According to HSE06-D3//r2SCAN+rVV10, Sn(NMe2)4 adsorbed on β-Si3N4(0001) with 6.0 F and 6.0 NH per nm² (adsorbed as the whole molecule, 0.67 per square nanometre) (remark: not checked against measurements) has an electronic adsorption energy ΔE$_{ads}$, exothermic negative of -0.75 eV.

According to r2SCAN+rVV10, Si2Cl6 adsorbed on Si0.5Ge0.5(100)-(2×1), with one Cl on each dimer atom (coverage 0.82 per nm², intact) (remark: not checked against measurements; one random arrangement of the alloy) has an electronic adsorption energy ΔE$_{ads}$, exothermic negative of -0.42 eV.

According to RPBE-D3//r2SCAN+rVV10, NH$_3$ on an isolated monolayer of WS$_2$ (adsorbed as the whole molecule, 0.72 per square nanometre) (remark: not checked against measurements) has an electronic adsorption energy ΔE$_{ads}$, exothermic negative of -0.15 eV.

At the RPBE-D3//r2SCAN+rVV10 level, BEt3 adsorbed on hydroxylated α-Al2O3(0001), with 15.3 bridging OH per nm² (adsorbed as the whole molecule, 0.73 per square nanometre) (remark: not checked against measurements) shows an electronic adsorption energy ΔE$_{ads}$, exothermic negative of -0.78 eV.

At the rev-vdW-DF2 level, SiH3F adsorbed on Si-terminated Mo5Si3(110) (remark: this method missed its lab check) shows an adsorbate binding energy (negative = attractive) of -1.25 eV and a formation energy relative to HF(g), SiH$_4$(g) and H$_2$(g) of -2.35 eV.

According to RPBE//rev-vdW-DF2, AlCl3 on the (111) surface of iridium (remark: the same calculation in rev-vdW-DF2 missed its lab check) has an adsorbate binding energy (negative = attractive) of -0.84 eV and a reaction energy of formation from solid aluminum, gaseous HCl and gaseous H$_2$ of -3.73 eV.

At the RPA@PBEsol//r2SCAN+rVV10 level, AlCl3 adsorbed on bare hexagonal La2O3(0001) (coverage 0.83 per nm², intact) (remark: not checked against measurements; counts from the monomer, though the vapour can be largely dimers) shows an electronic adsorption energy ΔE$_{ads}$, exothermic negative of -3.38 eV.

At the HSE06-D3//r2SCAN+rVV10 level, trifluoroacetylacetone (enol) adsorbed on bare Ge(100), with buckled dimers (p(2×2)) (adsorbed as the whole molecule, 0.78 per square nanometre) (remark: the same calculation in r2SCAN+rVV10 missed its lab check) shows an electronic adsorption energy ΔE$_{ads}$, exothermic negative of -1.65 eV.

According to r2SCAN+rVV10, NH$_2$ on hydroxylated α-quartz SiO$_2$(0001) with 9.7 geminal (Q2) silanols per nm² (adsorbed as the whole molecule, 0.70 per square nanometre) (remark: this method missed its lab check) has an electronic adsorption energy ΔE$_{ads}$, exothermic negative of -0.44 eV.

According to r2SCAN+rVV10//rev-vdW-DF2, Ru(dmbd)(CO)3 adsorbed on Ru(0001) precovered with 3.8 NH per nm² (1.59 nm² cell, dmbd: 2,3-dimethylbutadiene) (remark: the same calculation in rev-vdW-DF2 missed its lab check on clean surfaces) has an adsorbate binding energy (negative = attractive) of -3.72 eV.

According to RPBE-D3//r2SCAN+rVV10, RuCp2 adsorbed on fluorinated bixbyite Y2O3(111), with 3.1 bridging F per nm² (coverage 0.52 per nm², intact) (remark: not checked against measurements) has an electronic adsorption energy ΔE$_{ads}$, exothermic negative of -1.06 eV.

According to HSE06-D3//r2SCAN+rVV10, N2O adsorbed on 4H-SiC(0001), with one OH on each top Si atom (coverage 1.02 per nm², intact) (remark: not checked against measurements; an idealized termination) has an electronic adsorption energy ΔE$_{ads}$, exothermic negative of -0.20 eV.

At the rev-vdW-DF2//r2SCAN+rVV10 level, W(CO)6 adsorbed on Si(111), with one H on each top Si atom (coverage 0.87 per nm², intact) (remark: not checked against measurements) shows an electronic adsorption energy ΔE$_{ads}$, exothermic negative of -0.28 eV.

According to RPBE//rev-vdW-DF2, CH$_3$CHCH$_2$ on Si-terminated tetragonal WSi$_2$(112) (remark: the same calculation in rev-vdW-DF2 missed its lab check) has an adsorbate binding energy (negative = attractive) of -0.58 eV and a formation energy relative to CH$_4$(g) and H$_2$(g) of 2.46 eV.

According to r2SCAN+rVV10//rev-vdW-DF2, MoOCl3 adsorbed on Si-terminated hexagonal MoSi2(10-11) (remark: the same calculation in rev-vdW-DF2 missed its lab check; some starts fell apart, so it may be short-lived) has an adsorbate binding energy (negative = attractive) of -3.26 eV and a formation energy taking Mo(s), HCl(g), H$_2$O(g) and H$_2$(g) as the reference states of -3.73 eV.

According to RPBE-D3//r2SCAN+rVV10, SiMe4 adsorbed on bare rutile TiO2(110) (adsorbed as the whole molecule, 0.87 per square nanometre) (remark: not checked against measurements; depends on the slab's thickness) has an electronic adsorption energy ΔE$_{ads}$, exothermic negative of -0.82 eV.

According to optB88-vdW//rev-vdW-DF2, SiCl$_4$ adsorbed on the Co/Si-terminated CoSi(100) surface (remark: the same calculation in rev-vdW-DF2 missed its lab check) has an adsorbate binding energy (negative = attractive) of -0.71 eV and a formation energy relative to HCl(g), SiH$_4$(g) and H$_2$(g) of -3.97 eV.

According to rev-vdW-DF2, SiMe2Cl2 adsorbed on bare RuAl(110) (coverage 1.00 per nm², intact) (remark: the same calculation in r2SCAN+rVV10 missed its lab check; at best metastable, as a reacted form is lower in r2SCAN+rVV10) has an electronic adsorption energy ΔE$_{ads}$, exothermic negative of -0.84 eV.

According to r2SCAN+rVV10//rev-vdW-DF2, WCl$_5$* on W(110) (remark: the same calculation in rev-vdW-DF2 missed its lab check; some starts fell apart, so it may be short-lived) has an adsorbate binding energy (negative = attractive) of -6.14 eV and a reaction energy of formation from solid tungsten, gaseous HCl and gaseous H$_2$ of -6.90 eV.

At the r2SCAN+rVV10 in VASP level, SiMe3(OMe) adsorbed on bare Cu(111) (coverage 1.14 per nm², intact) (remark: this method missed its lab check) shows an electronic adsorption energy ΔE$_{ads}$, exothermic negative of -0.70 eV.

At the rev-vdW-DF2//r2SCAN+rVV10 level, atomic O adsorbed on hydroxylated monoclinic HfO2(-111), with 2.3 terminal OH and 2.3 bridging OH per nm² (surface concentration 0.76E14 cm-2) (remark: not checked against measurements) shows an electronic adsorption energy ΔE$_{ads}$, exothermic negative of -2.84 eV and an E$_{ad}$ referenced to 0.5 O$_2$ of 0.24 eV.

At the RPA@PBEsol//r2SCAN+rVV10 level, the AlCl3 adsorption complex on OH-covered amorphous InGaZnO4, with 6.9 OH groups/nm² (0.86 intact molecules per nm²) (remark: not checked against measurements; one small patch, and a learned potential made the glass; counts from the monomer, though the vapour can be largely dimers; the surface is metastable, as it has a lower form; a bond of the surface opens) shows an electronic adsorption energy ΔE$_{ads}$, exothermic negative of -2.57 eV.

At the r2SCAN+rVV10 level, Cl atom adsorbed on the clean Ni(100) surface (surface concentration 1.04E14 cm-2) (remark: this method missed its lab check) shows an electronic adsorption energy ΔE$_{ads}$, exothermic negative of -4.30 eV and an E$_{ad}$ referenced to 0.5 Cl$_2$ of -2.99 eV.

At the r2SCAN+rVV10 level, SiMe3(OEt) adsorbed on Mo(110), with half a layer of O in threefold hollows (2×1) (adsorbed as the whole molecule, 0.89 per square nanometre) (remark: not checked against measurements; at best metastable, as a reacted form is lower in r2SCAN+rVV10) shows an electronic adsorption energy ΔE$_{ads}$, exothermic negative of -0.91 eV.

At the optB88-vdW//rev-vdW-DF2 level, Al(CH$_3$CH(CH$_3$)O)Cl$_2$ adsorbed on Al-terminated Al$_3$Ti(110) (remark: the same calculation in rev-vdW-DF2 missed its lab check) shows an adsorbate binding energy (negative = attractive) of -2.72 eV and a ΔE$_f$ (vs. Al(s), CH$_4$(g), H$_2$O(g), HCl(g), H$_2$(g)) of -3.74 eV.

According to r2SCAN+rVV10//rev-vdW-DF2, cyclo[C(CH$_2$CH$_3$)(SiCl$_3$)CHCHCHCH] on Si-terminated IrSi(011) (axes b < a < c) (remark: the same calculation in rev-vdW-DF2 missed its lab check) has an adsorbate binding energy (negative = attractive) of -2.22 eV and a formation energy referenced to gas-phase CH$_4$, SiH$_4$, HCl and H$_2$ of 3.25 eV.

According to r2SCAN+rVV10//rev-vdW-DF2, AlH2(iPr-amd) adsorbed on Al-terminated θ-CuAl2(001) (iPr-amd: N,N'-diisopropylacetamidinate) (remark: the same calculation in rev-vdW-DF2 missed its lab check) has an adsorbate binding energy (negative = attractive) of -2.21 eV and a formation energy taking Al(s), CH$_4$(g), NH$_3$(g) and H$_2$(g) as the reference states of 4.96 eV.

At the r2SCAN+rVV10 level, AlMe2Cl adsorbed on AlN(10-10), with one OH on each top Al and one H on each top N (adsorbed as the whole molecule, 1.08 per square nanometre) (remark: not checked against measurements; counts from the monomer, though the vapour can be largely dimers; the surface is metastable, as it has a lower form) shows an electronic adsorption energy ΔE$_{ads}$, exothermic negative of -1.81 eV.

According to rev-vdW-DF2, O$_2$/ScSi(010) (Sc/Si-terminated, axis convention c < a < b) (remark: this method missed its lab check; the program warned about an electronic state) has an adsorbate binding energy (negative = attractive) of -4.02 eV and a formation energy relative to H$_2$O(g) and H$_2$(g) of 0.83 eV.

At the optB88-vdW//rev-vdW-DF2 level, Si$_2$H$_6$ adsorbed on RhSi(011) (MnP type, b < a < c setting) with Si termination (remark: the same calculation in rev-vdW-DF2 missed its lab check; some starts fell apart, so it may be short-lived) shows an adsorbate binding energy (negative = attractive) of -0.75 eV and a formation energy relative to SiH$_4$(g) and H$_2$(g) of -0.61 eV.

According to vdW-DF2, NbCl$_5$ on a distorted clean cubic TaN(100) surface (adsorbed as the whole molecule, 0.65 per square nanometre) (remark: the same calculation in r2SCAN+rVV10 missed its lab check; the clean slab has a lower form in this method; distant slab atoms move, so it may depend on the cell's size; the thin slab distorts; the surface is metastable, as it has a lower form) has an electronic adsorption energy ΔE$_{ads}$, exothermic negative of -4.76 eV.

According to r2SCAN+rVV10//rev-vdW-DF2, cyclo-CH(CH$_2$CH$_3$)CH$_2$CH$_2$CH$_2$CH$_2$ adsorbed on the Al/Ni-terminated NiAl(110) surface (remark: the same calculation in rev-vdW-DF2 missed its lab check) has an adsorbate binding energy (negative = attractive) of -0.58 eV and a formation energy relative to CH$_4$(g) and H$_2$(g) of 4.69 eV.